DFT results

1. Pb2SnNb3O9 (space group Cmmm), +3.38% shear strain between [100] and [001]: r2SCAN density of states N(E) averaged over approximately EF ± 0.4 eV 0.358 states/eV per atom, total energy per atom referenced to zero strain 0.914 meV per atom, shear stress 0.706 GPa
2. AgLiKF6 (space group P-31c): r2SCAN (remark: doubtful: the average over energy may be far from the value at the Fermi level itself, and can even change the other way) density of states N(E) averaged over approximately EF ± 0.4 eV 0.607 states/eV per atom
3. NiZnO2 (space group R3m), ferromagnetic alignment: r2SCAN density of states N(E) averaged over approximately EF ± 0.4 eV 0.351 states/eV per atom, spin polarization ratio near the Fermi energy -97.75 %, maximum local spin moment 1.610 Bohr magnetons
4. PtFeBaP2 (space group F222), uniaxial [110] strain of -3%: r2SCAN density of states N(E) averaged over approximately EF ± 0.4 eV 0.595 states/eV per atom, maximum local spin moment 2.333 Bohr magnetons
5. Pb4Pt4PdNi3 (space group I4mm), (100) biaxial strain, ε = -1.5%: r2SCAN density of states N(E) averaged over approximately EF ± 0.4 eV 0.712 states/eV per atom, total energy per atom referenced to zero strain 2.855 meV per atom, half-trace of the in-plane stress tensor (compression negative) -1.734 GPa
6. CuRu9Fe2 (space group P4/mmm), (001) biaxial strain, ε = -0.75%: LDA density of states N(E) averaged over approximately EF ± 0.4 eV 1.165 states/eV per atom, maximum local spin moment 0.000 Bohr magnetons
7. PtY2 (space group Pnma), (100) biaxial strain, ε = -1%: r2SCAN density of states N(E) averaged over approximately EF ± 0.4 eV 0.899 states/eV per atom, total energy per atom referenced to zero strain 1.932 meV per atom, half-trace of the in-plane stress tensor (compression negative) -1.169 GPa
8. Pd3Ni3Ta2Mg4 (space group P4/mmm), keeping the Mg4Ta2Pd3Pt3 lattice: HSE06 density of states N(E) averaged over approximately EF ± 0.4 eV 0.426 states/eV per atom
9. BiSn3Rh6Sr (space group P-6m2): r2SCAN density of states N(E) averaged over approximately EF ± 0.4 eV 0.451 states/eV per atom
10. Mo2ZrSnS8 (space group P2/m): LDA density of states N(E) averaged over approximately EF ± 0.4 eV 0.491 states/eV per atom
11. AuAg2Pt3Mg6Ba3 (space group Fmm2), +3% biaxial strain in (010), no Poisson relaxation: PBEsol (remark: doubtful: the average over energy may be far from the value at the Fermi level itself, and can even change the other way) density of states N(E) averaged over approximately EF ± 0.4 eV 0.442 states/eV per atom
12. Sb3Ga3N5As (space group P3m1), keeping the In3Ga3N5As lattice: HLE17 density of states N(E) averaged over approximately EF ± 0.4 eV 0.278 states/eV per atom
13. Zn7CuO8 (space group P4/mmm): r2SCAN density of states N(E) averaged over approximately EF ± 0.4 eV 0.071 states/eV per atom, spin polarization ratio near the Fermi energy -80.57 %, maximum local spin moment 0.646 Bohr magnetons
14. W12MoNb2Ta (space group Fmmm): optB86b-vdW density of states N(E) averaged over approximately EF ± 0.4 eV 0.439 states/eV per atom
15. CsRbCd2SbP (space group P-3m1), on the lattice of CsRbZn2SbP: PBEsol density of states N(E) averaged over approximately EF ± 0.4 eV 0.172 states/eV per atom, shear modulus (VRH average) 14.48 GPa, Young's modulus E in the Hill approximation 38.77 GPa, elastic modulus C11 73.11 GPa, elastic modulus C12 40.74 GPa, elastic modulus C13 25.92 GPa
16. InAlCu4S6 (space group Cm), +2% axial strain along [001] at fixed cross-section: r²SCAN+SOC density of states N(E) averaged over approximately EF ± 0.4 eV 0.542 states/eV per atom
17. Ba4Pd4Li3AgZn4 (space group R3m): r²SCAN+SOC density of states N(E) averaged over approximately EF ± 0.4 eV 0.496 states/eV per atom
18. Co2FeB (space group Pnma), (100) biaxial strain, ε = -1%: PBEsol density of states N(E) averaged over approximately EF ± 0.4 eV 0.956 states/eV per atom, spin polarization ratio near the Fermi energy -48.22 %, maximum local spin moment 2.270 Bohr magnetons, total energy per atom referenced to zero strain 1.192 meV per atom, half-trace of the in-plane stress tensor (compression negative) -2.159 GPa
19. SnCd5Se3TeS2 (space group Cm), +3% shear strain between [010] and [100]: PBEsol density of states N(E) averaged over approximately EF ± 0.4 eV 0.109 states/eV per atom, total energy per atom referenced to zero strain 2.271 meV per atom, shear stress 1.073 GPa
20. SnGePb4 (space group P-3m1): MS1 density of states N(E) averaged over approximately EF ± 0.4 eV 0.268 states/eV per atom
21. ZnAgLaSr (space group Pm), Pm chemical order, 75% hetero-pairs: HSE06 density of states N(E) averaged over approximately EF ± 0.4 eV 0.697 states/eV per atom
22. Cu3AsTe4 (space group Pmn21), +0.75% biaxial strain in the (001) plane: PBEsol density of states N(E) averaged over approximately EF ± 0.4 eV 0.445 states/eV per atom, total energy per atom referenced to zero strain 0.855 meV per atom, half-trace of the in-plane stress tensor (compression negative) 0.785 GPa
23. PtIrRuMo3 (space group Amm2), 16 GPa: AM05 density of states N(E) averaged over approximately EF ± 0.4 eV 0.746 states/eV per atom
24. SnAl5Pd3Ru3 (space group Cmm2): LDA density of states N(E) averaged over approximately EF ± 0.4 eV 0.266 states/eV per atom
25. CoPt2Ni3Si6 (space group P4mm): vdW-DF2 density of states N(E) averaged over approximately EF ± 0.4 eV 0.342 states/eV per atom
26. Ni2GeS4 (space group Fd-3m): r²SCAN+SOC density of states N(E) averaged over approximately EF ± 0.4 eV 0.701 states/eV per atom
27. La2YMn4Sn4 (space group Immm), at 6 GPa: r2SCAN (remark: not the ground state) density of states N(E) averaged over approximately EF ± 0.4 eV 0.696 states/eV per atom, spin polarization ratio near the Fermi energy -62.58 %, maximum local spin moment 3.962 Bohr magnetons
28. Bi3Ba6Se2 (space group I4/mmm): r²SCAN+rVV10 density of states N(E) averaged over approximately EF ± 0.4 eV 0.304 states/eV per atom
29. ReWS2Se2 (space group Pm): HSE06+D3(BJ) density of states N(E) averaged over approximately EF ± 0.4 eV 0.105 states/eV per atom
30. Pb5Ge6C (space group Pm), keeping the Sn5Ge6C lattice: HSE12 density of states N(E) averaged over approximately EF ± 0.4 eV 0.236 states/eV per atom
31. Ru3SrBa2O9 (space group R-3m), 3 GPa: OFR2 density of states N(E) averaged over approximately EF ± 0.4 eV 0.599 states/eV per atom
32. GaFeMnV (space group P-43m): PBEsol density of states N(E) averaged over approximately EF ± 0.4 eV 0.716 states/eV per atom, spin polarization ratio near the Fermi energy -53.92 %, shear modulus (VRH average) 117.6 GPa, Young's modulus E in the Hill approximation 302.1 GPa, highest phonon frequency at q = 0 for the cell used in the calculation 315.1 cm-1, maximum local spin moment 0.971 Bohr magnetons